With a search for surface states (r2SCAN+rVV10), we obtain for In7Te10 (space group R32) (remark: may differ on a face or cut of like energy; a learned potential puts a cut that couldn't be used 0.11 J/m² lower) a calculated energy depth to which empty surface states extend into the bandgap of 0.10 eV, a calculated extension of filled surface states into the gap from the valence band edge of 0.04 eV and a calculated portion of the bandgap spanned by surface states of 0.14 eV. Calculations on SrCa2Pb4S7 (space group P1, triclinic) with a search for surface states (r2SCAN+rVV10) (remark: may differ on a face or cut of like energy) yield a calculated energy depth to which empty surface states extend into the bandgap of 0.00 eV, a calculated extension of filled surface states into the gap from the valence band edge of 0.00 eV and a calculated portion of the bandgap spanned by surface states of 0.00 eV.